ordered Ge2.5Sn0.5N4 (No. 6), (100) biaxial strain, ε = -0.5% | GGA-PBEsol | mean electron mass 0.20 electron masses